| Crystal | Space group | Case | Method | Remark | Result |
|---|---|---|---|---|---|
| ScNbSi | P4/nmm | (100) surface, 5.8 Å film | MVS | doubtful | electronic DOS in a window of about ±0.2 eV centered on the Fermi energy 1.074 states/eV per atom |
| heazlewoodite-type Ni₃Se₂ | - | (101̄0) face, 8.6 Å thick layer | DFT-r2SCAN | - | electronic DOS in a window of about ±0.2 eV centered on the Fermi energy 0.582 states/eV per atom |
| rhombohedral In₅Te₂SeS₂ | R3̄m | (112̄0) face, 8.3 Å thick layer | DFT-PBEsol | - | electronic DOS in a window of about ±0.2 eV centered on the Fermi energy 0.400 states/eV per atom |
| rhombohedral Au₂SnSb | R3m | (112̄0) face, 8.3 Å thick layer | HISS+SOC | - | electronic DOS in a window of about ±0.2 eV centered on the Fermi energy 0.361 states/eV per atom |
| orthorhombic Ca₂Pd₂Cu | Fdd2 | - | DFT-HSE06 | - | electronic DOS in a window of about ±0.2 eV centered on the Fermi energy 0.301 states/eV per atom |
| cubic NaRhF₆ | Fm3̄m | (001) face, 4.2 Å thick layer | DFT-PBEsol | - | electronic DOS in a window of about ±0.2 eV centered on the Fermi energy 0.919 states/eV per atom; DOS spin polarization near EF -99.97 %; maximum atom-resolved spin moment 1.021 μ_B |
| SrAgZn2In | Imm2 | (100) surface, 8.7 Å film | HISS | - | electronic DOS in a window of about ±0.2 eV centered on the Fermi energy 0.423 states/eV per atom |
| trigonal Ru₂Ir | P3̄m1 | (101̄0) face, 4.7 Å thick layer | v2-sregTM | doubtful | electronic DOS in a window of about ±0.2 eV centered on the Fermi energy 1.324 states/eV per atom |